Calculated properties

* Cd₇MgSeTe₇ in Pmm2: HSE06 hybrid DFT ρ_calc 5.402 g/cc, average nearest-neighbor distance 2.790 Å, lattice constant a 4.596 Å, b-axis length 9.199 Å, length of lattice vector c 12.97 Å, avg. NN distance at the Mg site (4 neighbors) 2.735 Å
* Mo₂SSe₃ in Pmn2₁: r²SCAN+rVV10 ρ_calc 6.192 g/cc, average nearest-neighbor distance 2.480 Å, lattice constant a 3.261 Å, b-axis length 5.918 Å, length of lattice vector c 12.81 Å, avg. NN distance at the Mo site (6 neighbors) 2.535 Å
* face-centered cubic palladium: r2SCAN meta-GGA ρ_calc 11.79 g/cc, average nearest-neighbor distance 2.767 Å, lattice constant a 3.914 Å, minimum pair distance r_min around Pd sites 2.767 Å; vs measured: density 12 g/cm³ (cubic, 293 K), a = 3.89 Å (fcc, 298 K)
* C₄H₇BrINSe₂ in Cc: HSE06 hybrid DFT ρ_calc 2.600 g/cc, average nearest-neighbor distance 1.419 Å, lattice constant a 17.26 Å, b-axis length 6.188 Å, length of lattice vector c 13.21 Å, lattice parameter β (conventional cell) 128.3 deg